Calculations on Au4H4SeS3 (Cm, No. 8) with PET-OMat-S+D3(BJ) (machine-learned potential) yield a bulk modulus of 22 GPa. With PET-OMAD-S (machine-learned potential), we obtain for Ga2Al2P3Sb (P3m1, No. 156) a bulk modulus of 70 GPa.